DFT results

Formula, System, Method, Remark, IR intensity per cell with the field normal to the surface [km/mol]
amorphous SiO2 slab bearing 4.1 OH per square nanometer of surface, "band of the Si-O stretch of OH bonded to Si (mixed with the bend of OH bonded to Si; motion of the slab's own bonds; the higher in wavenumber of 2 such; one mode per cell) at the reacting site before the step O-H* + Hf(NEtMe)4 → O-Hf(NEtMe)3* + HNEtMe, 1.5 nm² cell", PBEsol, "not checked against measurements; one small patch, and a learned potential made the glass", 0.0